- CdHg2SeTe2 (space group P3m1), neutral Hg vacancy (next to 1 Se and 3 Te), 24-atom cell, from the pure elements: PBEsol formation energy 1.6 eV
- LaAu2 (space group Imma), neutral Au vacancy, 24-atom cell, La-rich: revPBE (remark: doubtful: it includes the strain energy of another functional's geometry) formation energy 0.1 eV
- Cd3SeTe2 (space group #156), neutral Te on the Se site (Te(Se)) (site 2 of 2), pure-element reservoirs, 36-atom supercell: revPBE+D3 formation energy 0.5 eV
- FeSi-type RuSi, neutral Si monovacancy (V(Si)), 32-atom host supercell, Si-rich regime: LDA formation energy 3.2 eV